Calculated properties

crystal & space group & method & result \\
\hline
Cr3Sb(PO4)6 & P1 & r2SCAN+U & calculated least direct gap 0.27 eV; calculated band gap with spin-orbit coupling 0.27 eV \\
TlCaFe2Br8 (thallium calcium iron bromide) & P1 & r2SCAN+U+rVV10 & volume 32 Å³ per atom \\
Hf2C (hafnium carbide) & Pnma & r2SCAN & formation energy -0.7 eV per atom \\
Ag9Si2O8(NO3) & P1 & r2SCAN + spin-orbit coupling & valence spin splitting 3 meV; conduction spin splitting 0.00 meV \\
Ca3Ce2HfP6 & C2/m & r2SCAN & energy above hull 13 meV/atom; cohesive energy 4.90 eV/atom; density 4.52 g/cm³; formation energy with spin-orbit coupling -1.494 eV/atom \\
Rb3Np(PO4)2 & P-3m1 & r2SCAN+U & mean Bader basin volume (Rb) 25.8 Å³; mean Bader basin volume (Np) 19.1 Å³; mean Bader basin volume (P) 2.8 Å³; mean Bader basin volume (O) 17.3 Å³ \\
Ce6TiSi2S14 & P3 & r2SCAN & nearest neighbours (Si–S) 2.10 Å; nearest neighbours (Ti–S) 2.56 Å; nearest neighbours (Ce–S) 2.83 Å \\
Pd6Si (palladium silicide) & Cmcm & r2SCAN & unscreened plasma energy of free electrons 3.54 eV; least unscreened plasma energy over polarisations 3.11 eV; plasmonic quality −ε1/ε2 at 633 nm 0.37; sunlight absorbed by an opaque piece 37 %; daylight through a 10 nm film 24 %; width of hyperbolic range 0.00 eV \\
HfTi2Se4 (hafnium titanium selenide) & C2/m & r2SCAN & mean Bader basin volume (Hf) 13.8 Å³; mean Bader basin volume (Ti) 11.2 Å³; mean Bader basin volume (Se) 27.9 Å³ \\
CoRh2F11 (cobalt rhodium fluoride) & Iba2 & r2SCAN+U+rVV10 & volume 12 Å³ per atom \\
Ag6InSb (silver indium antimonide) & P-6m2 & r2SCAN & plasma frequency 5.53 eV; rms Fermi velocity 9.59 ×10⁵ m/s; resistivity times mean free path 15.9 ×10⁻¹⁶ Ω m²; lowest plasma frequency 5.38 eV; highest plasma frequency 5.84 eV; resistivity times mean free path along best axis 14.1 ×10⁻¹⁶ Ω m² \\
Tl4N2Br5 & C2/m & r2SCAN+rVV10 & nearest neighbours (N–N) 1.09 Å; nearest neighbours (Tl–Br) 3.04 Å \\
TaWMo2 intermetallic & Fm-3m & r2SCAN & bulk modulus 270 GPa \\
Fe2Al & Immm & r2SCAN & nearest neighbours (Fe–Fe) 2.51 Å; nearest neighbours (Al–Al) 2.56 Å \\
FeIn2Te4 & I-42m & r2SCAN+rVV10 & volume 34 Å³ per atom \\
C2H5N3O4S2 & P212121 & r2SCAN+rVV10 & nearest neighbours (H–O) 1.01 Å; nearest neighbours (H–N) 1.02 Å; nearest neighbours (C–H) 1.08 Å; nearest neighbours (C–N) 1.29 Å; nearest neighbours (O–S) 1.45 Å; nearest neighbours (C–S) 1.73 Å \\